Ba3Cu4As4 (space group C2/m), (10-1) surface by r2SCAN meta-GGA => work function 2.34 eV
Ho2 Sc3 Se6(10-1) (space group C2/m) by r²SCAN+rVV10 => work function 3.15 eV
Pt2Sn (space group I4/mmm), (114) surface by r2SCAN meta-GGA => work function 4.68 eV
Ta7Mo5 (space group P4/mmm), (112) surface by r2SCAN meta-GGA => work function 4.31 eV
La2Zr3Si4 (space group P21/c), (001) surface by r2SCAN meta-GGA => work function 3.15 eV
Ce1 O5 V2(111) (space group Pbam) by r2SCAN meta-GGA => work function 2.96 eV
Nb2 Si2 W1(201) (space group P4/mbm) by r2SCAN meta-GGA => work function 4.61 eV
Mn4RuAl5 (space group P4/m), (310) surface by r2SCAN meta-GGA => work function 4.58 eV